First-principles data

Within r2SCAN+rVV10, a surface Rh atom (bonded to 9 Rh, and to Cl and Ti of the adsorbate; 0.1 Å above the adsorbate-free surface's top heavy atom; one of 2 alike) beside the adsorbed product of the step TiCl4 → TiCl3* + Cl* on bare Rh(111) slab (coverage = 1.01/nm2) (remark: the product may have lower forms) is found to have a d_min(Rh–Rh) of 2.65 angstrom, a longest Rh-Rh bond distance of 2.77 angstrom, a rhodium–chlorine bond distance to the adsorbate of 2.44 angstrom and a rhodium–titanium bond distance to the adsorbate of 2.87 angstrom.